We ran DFT (PBEsol) on a (110)-oriented Ru$_{2}$ZnSi surface in P4/mmm (8.2-Å-thick slab) and found that its work function is 4.82 eV.